DFT results

Task: estimate the r2SCAN+rVV10 result for Ba2AlS4 [P-1].
Answer: C$_{45}$ 0.2 GPa, C$_{46}$ 0.7 GPa and C$_{56}$ -4.1 GPa

Q: What does DFT (r2SCAN) give for In$_{4}$Y$_{3}$ [Immm]?
A: The formation energy from the elements is -0.57 eV/atom.

Q: What does DFT (r2SCAN) give for Ca$_{2}$GaOSc [P4/mmm]?
A: The solar absorptance of an opaque sample is 52 %, the daylight transmittance of a 10 nm film is 29 %, the width of the energy range where the principal components of Re ε differ in sign is 0.00 eV and the average interband ε₂ between 800 and 2500 nm is 19.

Task: estimate the DFT (r2SCAN) result for Ga$_{2}$NiRh$_{3}$ [P-3m1].
Answer: incompressibility 218 GPa

Task: estimate the r2SCAN+rVV10 result for Bi$_{2}$Pb$_{3}$S$_{4}$Se$_{2}$ [R-3m].
Answer: m*$_{DOS}$ (electrons) 0.24 m_e, electron effective density of states (Nc) at room temperature 2.9e+18 per cm³, energy difference between the first and second conduction bands 0.33 eV, m$_{h}$* 0.29 m_e, density of states effective mass of holes 0.28 m_e and hole effective density of states (Nv) at room temperature 3.7e+18 per cm³

Task: estimate the DFT (r2SCAN) result for Co$_{8}$Fe$_{3}$Ga$_{4}$Sc [R-3m].
Answer: V/N 11.8 Å³ per atom

Task: estimate the r2SCAN+U+rVV10 shifted to the HSE06 gap result for Cl$_{8}$Co$_{3}$Tl$_{2}$ [C2/m].
Answer: long-wavelength refractive index 1.90, high-frequency relative permittivity 3.61, refractive index at a wavelength of 589 nm 1.95, static electronic birefringence 0.056, birefringence Δn at 589 nm 0.065 and Abbe number 26

Q: What does DFT (r2SCAN) give for BiHf$_{7}$ [I4/mmm]?
A: The plasma frequency ω$_{p}$ is 2.96 eV, the √⟨v_F²⟩ is 2.88 ×10⁵ m/s, the bulk resistivity × electron mean free path is 17.9 ×10⁻¹⁶ Ω m², the minimum unscreened plasma frequency is 2.63 eV, the maximum plasma energy ħω_p is 3.12 eV and the resistivity–mean free path product along the best axis is 16.5 ×10⁻¹⁶ Ω m².

Q: What does r2SCAN+rVV10 give for Bi$_{2}$GaMg [P4/mmm]?
A: The Ga 4s orbital occupancy per atom is 1.7, the gallium 4s band centre (filled states only, Fermi level at zero) is -4.96 eV, the Ga 4p orbital occupancy per atom is 1.7, the Bi 6s orbital occupancy per atom is 1.9, the bismuth 6s band centre (filled states only, Fermi level at zero) is -10.86 eV and the Bi 6p orbital occupancy per atom is 3.4.

Q: What does r2SCAN+rVV10 give for As$_{3}$BiS$_{6}$ [P2$_{1}$/m]?
A: The Bi-site V$_{zz}$ is 16.2 ×10²¹ V/m², the EFG asymmetry parameter η at the Bi site is 0.60, the magnitude of e²qQ/h at the Bi site is 166 MHz and the highest Bi NQR frequency is 26.8 MHz.

Task: estimate the DFT (r2SCAN) result for Ag$_{3}$Ba$_{2}$Ge [Pmm2].
Answer: width of the energy range where the principal components of Re ε differ in sign 0.00 eV and average interband ε₂ between 800 and 2500 nm 22

Task: estimate the DFT (r2SCAN) result for LaMgNi$_{2}$ [P6$_{3}$/mmc].
Answer: interband imaginary permittivity ε″ at 3 eV 11 and interband imaginary permittivity ε″ at 5 eV 5.6

Q: What does DFT (r2SCAN) give for La$_{2}$PdPt$_{3}$Si$_{4}$ [P-4m2]?
A: The C$_{abs}$/V of a small sphere in water (400–700 nm) is 20 μm²/μm³ and the C$_{abs}$/V of a small sphere in water (700–1350 nm) is 7.7 μm²/μm³.

Task: estimate the hybrid DFT (HSE06) result for CuRb$_{2}$S$_{4}$Ta [Fddd].
Answer: calculated direct gap E$_{g}$^dir 3.59 eV, calculated band gap with SOC 3.40 eV and calculated spin-orbit-corrected direct band-gap energy 3.58 eV

Q: What does DFT (r2SCAN) give for scandium sesquiselenide [R-3c]?
A: The shear modulus is 33.3 GPa, the Young's modulus E is 86.6 GPa, the Poisson's ratio ν is 0.30, the density is 4.47 g cm⁻³, the bulk modulus (K) is 71.8 GPa and the universal anisotropic index is 0.22.
Measurements on Sc2Se3 (Sc2S3 type, orthorhombic, Fddd) find a density of 4.55 g/cm³ (298 K).

Q: What does DFT (r2SCAN) give for beta-beryllium dichloride?
A: The minimum beryllium–chlorine bond distance d$_{min}$ is 2.02 Å.